DFT results

When Br trapped at a vacancy of Ta in TaC in Fm-3m is calculated with RPBE on rescaled r2SCAN geometries (remark: not checked against measurements; the small cell strains the interstitial, raising its energy), the log₁₀ c_v for 50% Br trapping at 100 °C (c_v in vacancies per host atom) is -68.2, the log₁₀ c_v for 50% Br trapping at 400 °C (c_v in vacancies per host atom) is -38.1 and the log₁₀ c_v for 50% Br trapping at 800 °C (c_v in vacancies per host atom) is -24.2.
We ran PBEsol on rescaled r2SCAN geometries on Br trapped at a vacancy of Ni in NiSi in Pnma (remark: not checked against measurements; the small cell strains the interstitial, raising its energy) and found that its log₁₀ c_v for 50% Br trapping at 100 °C (c_v in vacancies per host atom) is -27.6, its log₁₀ c_v for 50% Br trapping at 400 °C (c_v in vacancies per host atom) is -15.5 and its log₁₀ c_v for 50% Br trapping at 800 °C (c_v in vacancies per host atom) is -9.9.
We ran r²SCAN on Br trapped at a vacancy of Ni in Ni2Al3 in P-3m1 (remark: not checked against measurements; the lowest interstitial has a host atom off its site, which may take a high barrier to reach) and found that its log₁₀ c_v for 50% Br trapping at 100 °C (c_v in vacancies per host atom) is -20.3, its log₁₀ c_v for 50% Br trapping at 400 °C (c_v in vacancies per host atom) is -11.1 and its log₁₀ c_v for 50% Br trapping at 800 °C (c_v in vacancies per host atom) is -6.9.
We ran r2SCAN+rVV10 on rescaled r2SCAN geometries on Br trapped at a vacancy in Cu in Fm-3m (remark: not checked against measurements; the small cell strains the interstitial, raising its energy) and found that its log₁₀ c_v for 50% Br trapping at 100 °C (c_v in vacancies per host atom) is -63.7, its log₁₀ c_v for 50% Br trapping at 400 °C (c_v in vacancies per host atom) is -34.9 and its log₁₀ c_v for 50% Br trapping at 800 °C (c_v in vacancies per host atom) is -21.5.
We ran r2SCAN+rVV10 on rescaled r2SCAN geometries on Br trapped at a vacancy of N in HfN in Fm-3m (remark: not checked against measurements; the small cell strains the interstitial, raising its energy) and found that its log₁₀ c_v for 50% Br trapping at 100 °C (c_v in vacancies per host atom) is -78.0, its log₁₀ c_v for 50% Br trapping at 400 °C (c_v in vacancies per host atom) is -43.0 and its log₁₀ c_v for 50% Br trapping at 800 °C (c_v in vacancies per host atom) is -26.8.